DFT results

PtCu4Ga [P-3m1], (10-10) surface, 3.6 Å film by r2SCAN -> electronic DOS in a window of about ±0.2 eV centered on the Fermi energy 0.457 states/eV per atom
α′-Ag3In [Pm-3m], (111) surface, 7.2 Å film by PBEsol (remark: doubtful: the k-mesh, or the interpolation on it, may be too coarse) -> electronic DOS in a window of about ±0.2 eV centered on the Fermi energy 0.499 states/eV per atom
tetragonal Zr2TiGe2 [P4/mbm] by r2SCAN+SOC -> electronic DOS in a window of about ±0.2 eV centered on the Fermi energy 0.896 states/eV per atom
(110)-oriented tetragonal TaMo8 surface [I4/mmm], 13.3 Å film by HSE06 -> electronic DOS in a window of about ±0.2 eV centered on the Fermi energy 0.527 states/eV per atom